Computed values

InGaSSe in No. 6
functional: PBE+D3(BJ)
volume: 25.3 Å^3/atom

In2GaAlP2As2 in No. 6
functional: rev-vdW-DF2
volume: 24.9 Å^3/atom

Sr4BiSb in No. 107
functional: GGA-PBEsol
volume: 37.0 Å^3/atom

In2Al3GaN6 in No. 8
functional: PET-OMat-S+D3(BJ) (machine-learned potential)
volume: 12.2 Å^3/atom